Compound	Symmetry	Functional	Result
Ba4TiPo3O12	R3	hybrid DFT (HSE06)	magnetic moment 0.0 μB/atom
kosmochlor (NaCrSi2O6)	-	r2SCAN+rVV10	formation energy -2.8 eV/atom
RbLi4Br5	I-4	DFT (r2SCAN)	magnetic moment 0.0 μB/atom
LuAuBi	P63/mmc	DFT (r2SCAN)	formation energy -0.6 eV/atom